Computed values

When LaCoS3 [Pnma] is calculated with DFT-r2SCAN, the elastic constant (C44) is 58.4 GPa, the elastic constant (C55) is 45.7 GPa and the elastic constant (C66) is 70.3 GPa.

We ran r²SCAN+rVV10 on monoclinic Tl2SeHCl [P2_1/m] and found that its formation energy is -0.60 eV/atom.

We ran r²SCAN+rVV10 on triclinic Sn2PuRbBr8 [P-1] and found that its distance to the next valence band of its spin is 0.15 eV and its distance to the valence top of the other spin is 1.03 eV.

When tetragonal ZnRb3F6 [I4/m] is calculated with DFT-HSE06, the sizes of the largest moments within atomic spheres (Zn) is 0.32 μB and the sizes of the largest moments within atomic spheres (F) is 0.17 μB.

When C14H12Br2S3 [P21212] is calculated with r²SCAN+rVV10, the energy above hull is 143 meV/atom, the cohesive energy is 4.78 eV/atom and the density is 1.90 g/cm³.

We ran DFT-HSE06 on monoclinic SnCr2K2O6 [C2/m] and found that its calculated least direct gap is 4.91 eV and its calculated band gap with spin-orbit coupling is 4.78 eV.

We ran DFT-r2SCAN on tetragonal In2Cu4MnTi [P4/mmm] and found that its mean Bader charge (Ti) is 1.30 e, its mean Bader charge (Mn) is 0.66 e, its mean Bader charge (Cu) is -0.52 e and its mean Bader charge (In) is 0.05 e.

When tetragonal Al2CuIr2MnTi2 [P-4m2] is calculated with DFT-r2SCAN, the elastic constant (C11) is 370 GPa, the elastic constant (C12) is 109 GPa, the elastic constant (C13) is 157 GPa, the elastic constant (C33) is 312 GPa, the elastic constant (C44) is 131 GPa and the elastic constant (C66) is 88.2 GPa.